First-principles data

We ran r2SCAN on SnSb$_2$As (Pmm2) (remark: doubtful: the cell and its end members may not have kept one structure) and found that its formation energy referenced to the Pmm2 phases of SnSb$_3$ and SnAs$_3$ is 8.257 meV atom⁻¹.